We ran HSE12+SOC on the (0 0 1) surface of monoclinic yttrium lead telluride (Y2PbTe4) (C2/m) (d_slab = 20.4 Å) and found that its conduction band minimum below the vacuum level is 4.98 eV.
We ran HSE06 on the (0 1 0) surface of monoclinic Ga5P4Sb (Cm) (d_slab = 7.9 Å) and found that its conduction band minimum below the vacuum level is 3.86 eV.
We ran MGGAC on a sheet of monoclinic WO2Cl2 (Cc) (2 layers thick) and found that its conduction band minimum below the vacuum level is 6.03 eV.
We ran HSE06 on a (010) film of rubidium silver chloride (RbAg2Cl3) (thickness ≈ 8 Å, indices referred to the ordered cell, Na substituted for the outermost Ag) and found that its conduction band minimum below the vacuum level is 2.01 eV.
We ran N12 on a sheet of ScSiTe3 (P-31m) (1 layer) and found that its conduction band minimum below the vacuum level is 4.47 eV.
We ran r2SCAN+D3(BJ) on a sheet of rhombohedral Bi2Te3 (R-3m) (2 layers thick) and found that its conduction band minimum below the vacuum level is 4.37 eV. In the lab, Bi2Te3 (R-3m) shows an electron affinity of 5.2 eV.
We ran r2SCAN+D3(BJ)-ATM on the (001) surface of BaTiO3 (C2/c) (11.9 Å film) and found that its conduction band minimum below the vacuum level is 1.37 eV. Experiment gives BaTiO3 (phase not stated) an electron affinity of 3.82 eV (conduction band minimum relative to vacuum).
We ran r2SCAN+D3(BJ) on a sheet of Sn4PtS5Se5 (Cm) (1 layer) (remark: doubtful) and found that its conduction band minimum below the vacuum level is 4.94 eV.